Calculated properties

formula	case	method	remark	ΔE of the lowest split CBM level (doped minus undoped) [eV]	spectral weight of the lowest level formed by splitting of the conduction band edge E_c [%]	ΔE_C on doping, 2nd-lowest sublevel of the split edge [eV]	spectral weight carried by the second-lowest level arising from the conduction-band-edge splitting [%]
crystalline Si3Ge (P-4m2) with 7.5×10²⁰ cm⁻³ of O impurities at 2.08% Si-site occupancy	ordered alloy, periodic array of neutral dopants, site beside 2 Si and 2 Ge, at the undoped r2SCAN lattice, site symmetry mm2, no spin-orbit coupling	r2SCAN meta-GGA	not checked against measurements; the conduction band edge is ill-defined	-0.079	36	0.329	47
heavily doped InSb (F-43m) with 6.25% substitution of Sb by O ([O] = 9.0×10²⁰ cm⁻³)	periodic array of neutral dopants, at the undoped r2SCAN+rVV10 lattice, no spin-orbit coupling	TASK on r²SCAN geometries	not checked against measurements; its carriers are neither clearly free nor bound; the conduction band edge is ill-defined	-1.177	55	1.251	39